Simulation summary

r2SCAN ΔSCF on r2SCAN+rVV10 geometries predicts that an N atom (in a molecule with no bond to the surface; bonded to 2 C and Zr; accepting an H bond from O; one of 3 alike) of intact adsorbed ZrCp(NMe2)3 on OH-terminated α-cristobalite SiO₂(101) bearing 4.9 single Si–OH groups per square nanometer (coverage = 0.61/nm2) (remark: its lab check passed, but had no case like this; at best metastable, as a reacted form is lower) has a N 1s binding energy (referenced to the vacuum level of the adsorbate-free surface, calibrated to one measured line) of 403.58 eV.
PBEsol ΔSCF on r2SCAN+rVV10 geometries gives an N atom (bonded to 2 C and Sn; N-C 1.44 Å, N-Sn 2.04 Å) of intact adsorbed Sn(NMe2)4 on clean β-Si₃N₄(0001) surface (coverage = 0.67/nm2) (remark: its lab check passed, but had no case like this; the surface is metastable, as it has a lower form) a N 1s binding energy (referenced to the vacuum level of the adsorbate-free surface, calibrated to one measured line) of 404.15 eV and a N 1s binding energy shift relative to the substrate peak of 1.34 eV.
HSE06 ΔSCF on r2SCAN+rVV10 geometries predicts that an N atom (in C4H13N2Si; bonded to 2 C and Si; one of 2 alike) of the adsorbed product of the step O-H* + SiH(NMe2)3 → O-SiH(NMe2)2* + HNMe2 on hydroxylated wz-ZnO(0001) (5.6 μ-OH nm⁻²) (coverage = 0.92/nm2) (remark: its lab check passed, but had no case like this; the slab has an unscreened polarization field; the slab's own field lowers the top's lines by roughly 0.2 eV against the substrate's; the product may have lower forms) has a N 1s binding energy (referenced to the vacuum level of the adsorbate-free surface, calibrated to one measured line) of 402.36 eV.
HSE06 ΔSCF on r2SCAN+rVV10 geometries gives a surface N atom (bonded to 3 Al, and to Mg of the adsorbate; 1.7 Å below the adsorbate-free surface's top heavy atom) beside the adsorbed product of the step N-H* + MgCp2 → N-Mg(C5H5)* + CpH on AlN(10-10), with one NH2 on each top Al and one H on each top N (coverage 1.08 per nm²) (remark: its lab check passed, but had no case like this; the product may have lower forms) a N 1s binding energy (referenced to the vacuum level of the adsorbate-free surface, calibrated to one measured line) of 400.60 eV and a N 1s binding energy shift relative to the substrate peak of -0.33 eV.
PBEsol ΔSCF on r2SCAN+rVV10 geometries gives a surface N atom (bonded to 5 Ta, and to Ru of the adsorbate; 0.8 Å below the adsorbate-free surface's top heavy atom) beside intact adsorbed RuO4 on clean cubic TaN(100) in a distorted geometry (coverage = 0.65/nm2) (remark: its lab check passed, but had no case like this; the thin slab distorts; the surface is metastable, as it has a lower form; partly dissociated, with a bond stretched by over 18%; may be in another magnetic state; the slab is probably too thin, so it may be 0.4 eV off; a bond of the surface opens) a N 1s binding energy (referenced to the Fermi level, calibrated to one measured line) of 397.72 eV and a N 1s binding energy shift relative to the substrate peak of -0.92 eV.
PBEsol ΔSCF on r2SCAN+rVV10 geometries gives an N atom (in H3N2; bonded to 2 H and N, and to In of the surface) of the adsorbed product of the step N2H4 → NHNH2* + H* (N2H4 dissociates at a bond to H) on bare (110) face of InP (coverage = 0.68/nm2) (remark: its lab check passed, but had no case like this; the product may have lower forms) a N 1s binding energy (referenced to the vacuum level of the adsorbate-free surface, calibrated to one measured line) of 404.94 eV.
RPBE ΔSCF on r2SCAN+rVV10 geometries gives an N atom (bonded to 2 H and Si, and to Cu of the surface) of intact adsorbed SiMe3(NH2) on clean Cu(111) (coverage = 1.14/nm2) (remark: its lab check passed, but had no case like this) a N 1s binding energy (referenced to the Fermi level, calibrated to one measured line) of 398.91 eV.
RPBE ΔSCF on r2SCAN+rVV10 geometries gives an N atom (bonded to 2 H and C, and to Ru of the surface) of intact adsorbed MeNH2 on ruthenium (0001) bearing a complete H adlayer in the fcc positions (coverage = 0.99/nm2) (remark: its lab check passed, but had no case like this) a N 1s binding energy (referenced to the Fermi level, calibrated to one measured line) of 399.63 eV.
PBEsol ΔSCF on r2SCAN+rVV10 geometries predicts that an N atom (bonded to 2 C, and to Ge of the surface) of intact adsorbed pyridine on Cl-terminated Si₀.₅Ge₀.₅(100)-(2×1) (one Cl per dimer atom) (coverage = 0.82/nm2) (remark: one random arrangement of the alloy; a bond of the surface opens; less sure, as electrons probably drifted into a level that the hole pulls down) has a N 1s binding energy (referenced to the vacuum level of the adsorbate-free surface, calibrated to one measured line) of 406.20 eV.
r2SCAN ΔSCF on r2SCAN+rVV10 geometries gives an N atom (in a molecule with no bond to the surface; bonded to H and 2 Si; accepting an H bond from O, donating an H bond to O) of intact adsorbed SiMe3(NHSiMe3) on amorphous HfO2 with 6.7 OH per nm² (coverage 0.84 per nm²) (remark: its lab check passed, but had no case like this; one small patch, and a learned potential made the glass) a N 1s binding energy (referenced to the vacuum level of the adsorbate-free surface, calibrated to one measured line) of 402.59 eV.
r2SCAN ΔSCF on r2SCAN+rVV10 geometries predicts that an N atom (in C12H29N3Ta; bonded to 2 C and Ta) of the adsorbed product of the step Ta(NtBu)(NEt2)3 → Ta(NtBu)(NEt2)2* + NEt2* on bare TiN(100) (coverage 0.86 per nm²) (remark: its lab check passed, but had no case like this; the product may have lower forms; the hole is probably overscreened in this small cell) has a N 1s binding energy (referenced to the Fermi level, calibrated to one measured line) of 399.18 eV, a N 1s binding energy shift relative to the substrate peak of 1.96 eV and a final-state component of the N 1s CLS (referenced to the substrate line) of 1.06 eV.
HSE06 ΔSCF on r2SCAN+rVV10 geometries predicts that an N atom (in C7H11HfN; bonded to 2 C and Hf, and to Zr of the surface) of the adsorbed product of the step O-H* + O-Hf(C5H5)(NMe2)2* → (O)2Hf(C5H5)(NMe2)* + HNMe2 (earlier: HfCp(NMe2)3 binds at O-H and loses NMe2 as HNMe2) on surface-hydroxylated m-ZrO₂(001) (7.5 OH_br/nm²) (coverage = 0.93/nm2) (remark: its lab check passed, but had no case like this; the product may have lower forms) has a N 1s binding energy (referenced to the vacuum level of the adsorbate-free surface, calibrated to one measured line) of 402.95 eV.
HSE06 ΔSCF on r2SCAN+rVV10 geometries gives an N atom (in C6H18N3Ti; bonded to 2 C and Ti, and to Si of the surface) of the adsorbed product of the step Ti(NMe2)4 → Ti(NMe2)3* + NMe2* on unpassivated silicon (100) in the p(2×2) tilted-dimer structure (coverage = 0.85/nm2) (remark: its lab check passed, but had no case like this; the product may have lower forms) a N 1s binding energy (referenced to the vacuum level of the adsorbate-free surface, calibrated to one measured line) of 404.67 eV.
HSE06 ΔSCF on r2SCAN+rVV10 geometries gives an N atom (bonded to 2 C and Hf, and to Ga of the surface; N-C 1.47 to 1.48 Å, N-Hf 2.51 Å, N-surface Ga 1.94 Å; one of 2 alike) of intact adsorbed HfCp(NMe2)3 on clean β-Ga₂O₃(010) surface (coverage = 0.73/nm2) (remark: its lab check passed, but had no case like this; the surface is metastable, as it has a lower form; partly dissociated, with a bond stretched by over 18%; a bond of the surface opens) a N 1s binding energy (referenced to the vacuum level of the adsorbate-free surface, calibrated to one measured line) of 404.47 eV.
LAK ΔSCF on r2SCAN geometries predicts that an N atom (bonded to 4 Ti at 2.05 to 2.10 Å and 1 La at 2.52 Å; bonded to the added La; in the electrode's outer plane) at La on Ti's site (1.0 Å outside the electrode's outer plane) in a stack of monoclinic HfO2(010) between TiN(001) electrodes (remark: atoms' shifts narrowly missed their lab check; one small model of the interface; the stack has a lower, rebuilt form; includes a wider rearrangement of the stack) has a N 1s BE (vs. EF, calibrated to one measured line) of 396.27 eV and a ΔEB(N 1s) relative to the electrode-interior average without the defect of -0.69 eV.
r2SCAN ΔSCF on r2SCAN+rVV10 geometries gives an N atom (bonded to 2 C and W, and to Ir of the surface; one of 2 alike) of intact adsorbed W(NtBu)2(NMe2)2 on clean Ir(111) (coverage = 0.63/nm2) (remark: its lab check passed, but had no case like this) a N 1s binding energy (referenced to the Fermi level, calibrated to one measured line) of 398.29 eV.
r2SCAN ΔSCF on r2SCAN+rVV10 geometries predicts that an N atom (bonded to 2 C and Hf) of intact adsorbed Hf(NEtMe)4 on bare Mo(110) (coverage 0.65 per nm²) (remark: its lab check passed, but had no case like this; the hole is probably overscreened in this small cell; a charge-transfer final state, so the main line may lie higher) has a N 1s binding energy (referenced to the Fermi level, calibrated to one measured line) of 398.16 eV.
PBEsol ΔSCF on r2SCAN+rVV10 geometries gives a surface N atom (bonded to 3 Ga, and to Sn of the adsorbate; 0.1 Å above the adsorbate-free surface's top heavy atom) beside intact adsorbed Sn(NMe2)4 on bare (10-10) face of GaN (coverage = 1.01/nm2) (remark: its lab check passed, but had no case like this) a N 1s binding energy (referenced to the vacuum level of the adsorbate-free surface, calibrated to one measured line) of 402.18 eV and a N 1s binding energy shift relative to the substrate peak of 0.10 eV.
PBEsol ΔSCF on r2SCAN+rVV10 geometries gives an N atom (bonded to 2 C and Hf, and to Pt of the surface; one of 2 alike) of intact adsorbed Hf(NMe2)4 on clean Pt(111) (coverage = 0.94/nm2) (remark: its lab check passed, but had no case like this) a N 1s binding energy (referenced to the Fermi level, calibrated to one measured line) of 398.15 eV.
r2SCAN ΔSCF gives an N atom (bonded to 5 Ti at 2.01 to 2.17 Å and 1 La at 2.37 Å; bonded to the added La; 1.2 Å into the electrode from the electrode's outer plane that the polarization points towards) at La on Ti's site (0.3 Å outside the electrode's outer plane that the polarization points towards) in a stack of TiN(111)/orthorhombic Hf₀.₅Zr₀.₅O₂/TiN(111) stack with 5.6 additional O atoms per nm² (remark: atoms' shifts narrowly missed their lab check; one small model of the interface; the oxide has a head-to-head domain wall) a N 1s BE (vs. EF, calibrated to one measured line) of 397.01 eV and a ΔEB(N 1s) relative to the electrode-interior average without the defect of 0.03 eV.
r2SCAN ΔSCF on r2SCAN+rVV10 geometries predicts that an N atom (bonded to 2 H and C, and to Cu of the surface) of intact adsorbed aniline on bare Cu2O(111) (coverage 0.81 per nm²) (remark: its lab check passed, but had no case like this; another termination may be more stable; the surface is metastable, as it has a lower form; includes a rearrangement of the slab) has a N 1s binding energy (referenced to the vacuum level of the adsorbate-free surface, calibrated to one measured line) of 406.16 eV.
PBEsol ΔSCF on HSE06 geometries predicts that an added N atom (bonded to 4 Al at 1.84 to 1.86 Å; 2.1 Å into the amorphous Al2O3 from the interface) at an O vacancy with 2 N in place of 2 O beside it (charge 0; 0.7 Å into the amorphous Al2O3 from the interface) in a stack of amorphous Al2O3 on amorphous InGaZn4O7 (remark: atoms' shifts narrowly missed their lab check; one small model of the interface; includes a wider rearrangement of the stack; atoms move off their sites) has a core-level N 1s binding energy (on a scale that puts the mean O 1s line of the amorphous Al2O3 at 531 eV, calibrated to one measured line of each element) of 396.59 eV.
HSE06 ΔSCF on r2SCAN+rVV10 geometries gives an N atom (in N2, which has no bond to the surface; bonded to N; accepting an H bond from O; one of 2 alike) of reacted N2O (split into N2 (with no bond to the surface) and O (on Ge)) on Ge(100)-(2×1) slab with one OH at the same end of every dimer in a row and one H at the opposite end (coverage = 0.78/nm2) (remark: other products may be lower; less sure, as electrons probably drifted into a level that the hole pulls down; a charge-transfer final state, so the main line may lie higher) a N 1s binding energy (referenced to the vacuum level of the adsorbate-free surface, calibrated to one measured line) of 406.59 eV.
r2SCAN ΔSCF on r2SCAN+rVV10 geometries gives an N atom (in a molecule with no bond to the surface; bonded to 2 C and W; one of 2 alike) of intact adsorbed W(NtBu)2(NMe2)2 on hydroxylated α-Al₂O₃(0001) surface with 15.3 bridging OH groups per nm² (coverage = 0.73/nm2) (remark: its lab check passed, but had no case like this) a N 1s binding energy (referenced to the vacuum level of the adsorbate-free surface, calibrated to one measured line) of 402.63 eV.
RPBE ΔSCF on r2SCAN+rVV10 geometries gives an N atom (in C9H17N2Zr; bonded to 2 C and Zr) of reacted ZrCp(NMe2)3 (split into C9H17N2Zr (on Si and Ti) and C2H6N (on Ti)) on clean C54-TiSi₂(001) (coverage = 0.64/nm2) (remark: its lab check passed, but had no case like this; the thin slab distorts; the surface is metastable, as it has a lower form; other products may be lower) a N 1s binding energy (referenced to the Fermi level, calibrated to one measured line) of 397.83 eV.
HSE06 ΔSCF on r2SCAN+rVV10 geometries gives an N atom (bonded to 2 C and Sn; one of 2 alike) of intact adsorbed Sn(NMe2)4 on bare (110) face of GaAs (coverage = 0.74/nm2) (remark: its lab check passed, but had no case like this; partly dissociated, with a bond stretched by over 18%) a N 1s binding energy (referenced to the vacuum level of the adsorbate-free surface, calibrated to one measured line) of 402.49 eV.
HSE06 ΔSCF predicts that an added N atom (bonded to 1 H at 1.02 Å, 2 Ga at 1.90 to 1.91 Å and 1 Zn at 2.00 Å; 6.7 Å into the amorphous InGaZn4O7 from the interface) at N on O's site with added H (charge 0; 6.8 Å into the amorphous InGaZn4O7 from the interface) in a stack of a-HfO₂-coated a-InGaZn₄O₇ (remark: atoms' shifts narrowly missed their lab check; one small model of the interface) has a XPS binding energy of N 1s from the valence-band edge of amorphous InGaZn₄O₇, with single-line calibration to experiment of 395.40 eV.